Computed values

Cs8O4Rb9 (P-3, No. 147), wavelength: 633, thickness: 10 by r2SCAN, from the optical spectrum => plasma frequency of the Drude term 2.55 eV
Ba3Hf6MgO21Ta2 (P6_3/mcm, No. 193) by DFT-r2SCAN => crystallographic density Dx 7.83 g/cc, crystal binding energy relative to isolated atoms 7.18 eV/atom